Simulation summary

Calculations on FeIr6Cu (P4/mmm) (ε_[110] = -3.6%, uniaxial) with PET-OMat-S (machine-learned potential) yield a mean atomic volume of 14 Å^3/atom.